Simulation summary

reaction NH3* + O* → NH2* + OH* on Ir(111) precovered with 6.8 CN per nm², in-plane cell area 1.03 nm²
functional: harmonic transition-state theory on r2SCAN+rVV10//rev-vdW-DF2
remark: the same calculation in rev-vdW-DF2 missed its lab check on clean surfaces' barriers; the layer rearranges into a higher form than its reference, and a lower one may exist; the search may have missed a lower arrangement of the layer
log10 of the forward reaction rate per site in s⁻¹ at unit coverages and 200 °C: -1.6
log10 of the forward reaction rate per site in s⁻¹ at unit coverages and 300 °C: 1.1
log10 of the forward reaction rate per site in s⁻¹ at unit coverages and 400 °C: 3.0
log10(k_rev/s⁻¹) at 300 °C, per site at unit coverages: 7.9

reaction Ni(CH2CHCH2)(Cp)* → Ni(CH2CHCH)(Cp)* + H* on Ni/Si-terminated NiSi(111) precovered with 2.6 Si per nm², in-plane cell area 1.16 nm²
functional: harmonic transition-state theory on optB88-vdW//rev-vdW-DF2
remark: the same calculation in rev-vdW-DF2 missed its lab check on clean surfaces' barriers; may be too fast, as any rise to the separated fragments isn't counted
200 °C forward rate constant, log10(k/s⁻¹): 1.5
300 °C forward rate constant, log10(k/s⁻¹): 3.5
400 °C forward rate constant, log10(k/s⁻¹): 5.0

CH2N* dissociation to CH2* + N* on the RuAl(110) surface exposing both Al and Ru
functional: harmonic transition-state theory on rev-vdW-DF2
remark: this method missed its lab check on barriers
200 °C forward rate constant, log10(k/s⁻¹): -3.7
300 °C forward rate constant, log10(k/s⁻¹): -0.7
400 °C forward rate constant, log10(k/s⁻¹): 1.4
log10(k_rev/s⁻¹) at 300 °C, per site at unit coverages: -1.8

dissociation of adsorbed SiH2Cl2 into adsorbed SiHCl2 and adsorbed H on the Si-terminated (011) surface of PtSi (b < a < c setting) precovered with 15.8 Si per nm², in-plane cell area 1.58 nm²
functional: harmonic transition-state theory on rev-vdW-DF2
remark: this method missed its lab check on clean surfaces' barriers; the search may have missed a lower arrangement of the layer
200 °C forward rate constant, log10(k/s⁻¹): 5.2
300 °C forward rate constant, log10(k/s⁻¹): 6.3
400 °C forward rate constant, log10(k/s⁻¹): 7.0
log10 γ at 300 °C, γ = reaction probability per gas-surface collision: -6.1

the reaction HCHO* → CH2* + O* on Ru(0001) precovered with 11.8 O per nm², 1.02 nm² cell
functional: harmonic transition-state theory on rev-vdW-DF2
remark: this method missed its lab check on clean surfaces' barriers; the barrier may be too high, as the path starts above the reactants' lowest state; the layer rearranges into a higher form than its reference, and a lower one may exist
200 °C forward rate constant, log10(k/s⁻¹): -0.3
300 °C forward rate constant, log10(k/s⁻¹): 2.0
400 °C forward rate constant, log10(k/s⁻¹): 3.7
log10(k_rev/s⁻¹) at 300 °C, per site at unit coverages: 1.3
log10 γ (reaction probability per gas-phase collision with the surface, no blocking by the layer, 300 °C): -12.0

decomposition of adsorbed Ni(cyclo[CCHCHCHCH])(NO) to adsorbed Ni(NO) and adsorbed cyclo[CCHCHCHCH] on the aluminum-terminated (100) surface of NiAl
functional: harmonic transition-state theory on optB88-vdW//rev-vdW-DF2
remark: the same calculation in rev-vdW-DF2 missed its lab check on barriers; an adsorbate's ring lies on the surface, and has nearly left its metal; a lower path, on which other bonds change too, may exist
200 °C forward rate constant, log10(k/s⁻¹): 4.6
300 °C forward rate constant, log10(k/s⁻¹): 6.0
400 °C forward rate constant, log10(k/s⁻¹): 7.1

reaction W((CH3)3CN)* → W(CH3C(CH2)(CH3)N)* + H* on W(110)
functional: harmonic transition-state theory on optB88-vdW//rev-vdW-DF2
remark: the same calculation in rev-vdW-DF2 missed its lab check on barriers; a bond is so stretched that an adsorbate may be little more than its pieces; a ligand is bound by another atom than usual; the barrier may be too low, as DFT didn't follow the whole path
200 °C forward rate constant, log10(k/s⁻¹): 5.8
300 °C forward rate constant, log10(k/s⁻¹): 7.0
400 °C forward rate constant, log10(k/s⁻¹): 7.8

HfH(NH)Cl* → HfHCl* + NH* on Hf/N-terminated HfN(100)
functional: harmonic transition-state theory on optB88-vdW//rev-vdW-DF2
remark: the same calculation in rev-vdW-DF2 missed its lab check on barriers
200 °C forward rate constant, log10(k/s⁻¹): -11.3
300 °C forward rate constant, log10(k/s⁻¹): -7.0
400 °C forward rate constant, log10(k/s⁻¹): -4.0
log10(k_rev/s⁻¹) at 300 °C, per site at unit coverages: 7.9

reaction Rh(MeCp)* → Rh* + (MeCp)* on Rh(211)
functional: harmonic transition-state theory on RPBE//rev-vdW-DF2
remark: an adsorbate's ring lies on the surface, and has nearly left its metal
200 °C forward rate constant, log10(k/s⁻¹): 6.0
300 °C forward rate constant, log10(k/s⁻¹): 7.2
400 °C forward rate constant, log10(k/s⁻¹): 7.9

CHC(ads) → C2(ads) + H(ads) on tetragonal MoSi2(110) (Mo/Si termination)
functional: harmonic transition-state theory on RPBE//rev-vdW-DF2
200 °C forward rate constant, log10(k/s⁻¹): 2.8
300 °C forward rate constant, log10(k/s⁻¹): 4.7
400 °C forward rate constant, log10(k/s⁻¹): 6.0
log10(k_rev/s⁻¹) at 300 °C, per site at unit coverages: 5.8

SiBr3CH3* → SiBr2CH3* + Br* on the Si-terminated Mo5Si3(110) surface
functional: harmonic transition-state theory on optB88-vdW//rev-vdW-DF2
remark: the same calculation in rev-vdW-DF2 missed its lab check on barriers; an adsorbed state has a lower form, perhaps behind a barrier; DFT didn't follow the whole path
200 °C forward rate constant, log10(k/s⁻¹): 8.3
300 °C forward rate constant, log10(k/s⁻¹): 9.0
400 °C forward rate constant, log10(k/s⁻¹): 9.5

CH3CCH3* → CH3CCH2* + H* on Al/Cu-terminated η2-CuAl(001) (axes b < c < a)
functional: harmonic transition-state theory on r2SCAN+rVV10//rev-vdW-DF2
remark: the same calculation in rev-vdW-DF2 missed its lab check on barriers
200 °C forward rate constant, log10(k/s⁻¹): 3.9
300 °C forward rate constant, log10(k/s⁻¹): 5.6
400 °C forward rate constant, log10(k/s⁻¹): 6.8
log10(k_rev/s⁻¹) at 300 °C, per site at unit coverages: 5.2

decomposition CH2CH* → CH2* + CH* on θ-CuAl2(101) with Al/Cu termination
functional: harmonic transition-state theory on optB88-vdW//rev-vdW-DF2
remark: the same calculation in rev-vdW-DF2 missed its lab check on barriers; the barrier may be too low, as DFT didn't follow the whole path
200 °C forward rate constant, log10(k/s⁻¹): -1.1
300 °C forward rate constant, log10(k/s⁻¹): 1.3
400 °C forward rate constant, log10(k/s⁻¹): 3.0
log10(k_rev/s⁻¹) at 300 °C, per site at unit coverages: 6.2

the reaction WCl* → W* + Cl* on Si-terminated tetragonal WSi2(112) precovered with 12.1 Si per nm², 1.24 nm² cell
functional: harmonic transition-state theory on r2SCAN+rVV10//rev-vdW-DF2
remark: the same calculation in rev-vdW-DF2 missed its lab check on clean surfaces' barriers; the surface itself rearranges
200 °C forward rate constant, log10(k/s⁻¹): 8.2
300 °C forward rate constant, log10(k/s⁻¹): 8.9
400 °C forward rate constant, log10(k/s⁻¹): 9.4

reaction Zr(CH3CH(CH2)CH3)F3* → Zr(CH3C(CH2)CH3)F3* + H* on Al-terminated D023-ZrAl3(110)
functional: harmonic transition-state theory on RPBE//rev-vdW-DF2
remark: the barrier may be too low, as DFT didn't follow the whole path
200 °C forward rate constant, log10(k/s⁻¹): 10.1
300 °C forward rate constant, log10(k/s⁻¹): 10.7
400 °C forward rate constant, log10(k/s⁻¹): 11.1
log10(k_rev/s⁻¹) at 300 °C, per site at unit coverages: 10.3

the reaction CH4* → CH3* + H* on Si-terminated CoSi2(111) precovered with 5.4 CH3 per nm², 1.12 nm² cell
functional: harmonic transition-state theory on RPBE//rev-vdW-DF2
remark: the surface itself rearranges
200 °C forward rate constant, log10(k/s⁻¹): -6.4
300 °C forward rate constant, log10(k/s⁻¹): -3.5
400 °C forward rate constant, log10(k/s⁻¹): -1.5
log10 γ (reaction probability per gas-phase collision with the surface, no blocking by the layer, 300 °C): -17.2

the reaction MoH2Cp2* → MoH2(Cp)* + (Cp)* on Mo(111)
functional: harmonic transition-state theory on optB88-vdW//rev-vdW-DF2
remark: the same calculation in rev-vdW-DF2 missed its lab check on barriers; an adsorbate's ring lies on the surface, and has nearly left its metal; the barrier may be far too high, as the path may not begin at the reactant's lowest pose; it probably has a faster way to split; no saddle, as the path falls straight to the products
200 °C forward rate constant, log10(k/s⁻¹): -0.4
300 °C forward rate constant, log10(k/s⁻¹): 2.1
400 °C forward rate constant, log10(k/s⁻¹): 3.8

surface step TiCl_ads → Ti_ads + Cl_ads on Al3Ti(110) (Al-terminated) with 5.7 Al(CH3) per nm² preadsorbed, in-plane cell area 1.4 nm²
functional: harmonic transition-state theory on r2SCAN+rVV10//rev-vdW-DF2
remark: the same calculation in rev-vdW-DF2 missed its lab check on clean surfaces' barriers; the layer has a lower arrangement that the search missed; the search may have missed a lower arrangement of the layer; no saddle, and the path may rise further
200 °C forward rate constant, log10(k/s⁻¹): 1.5
300 °C forward rate constant, log10(k/s⁻¹): 3.4
400 °C forward rate constant, log10(k/s⁻¹): 4.8

reaction Si2H6* → 2 SiH3* on Si-terminated C54-TiSi2(111) precovered with 3.9 (Cp) per nm², in-plane cell area 1.82 nm²
functional: harmonic transition-state theory on optB88-vdW//rev-vdW-DF2
remark: the same calculation in rev-vdW-DF2 missed its lab check on clean surfaces' barriers; the layer has a lower arrangement that the search missed
200 °C forward rate constant, log10(k/s⁻¹): -4.8
300 °C forward rate constant, log10(k/s⁻¹): -2.2
400 °C forward rate constant, log10(k/s⁻¹): -0.4
log10 γ (reaction probability per gas-phase collision with the surface, no blocking by the layer, 300 °C): -13.9

dissociation of adsorbed SiH4 into SiH3* and H* on Si-terminated Mo3Si(110) bearing 3.7 N(CH3)2 per nm², in-plane cell area 1.35 nm²
functional: harmonic transition-state theory on RPBE//rev-vdW-DF2
remark: the layer rearranges into a higher form than its reference, and a lower one may exist; the search may have missed a lower arrangement of the layer
200 °C forward rate constant, log10(k/s⁻¹): 6.5
300 °C forward rate constant, log10(k/s⁻¹): 7.7
400 °C forward rate constant, log10(k/s⁻¹): 8.6
log10(k_rev/s⁻¹) at 300 °C, per site at unit coverages: 13.1
log10 γ (reaction probability per gas-phase collision with the surface, no blocking by the layer, 300 °C): -6.2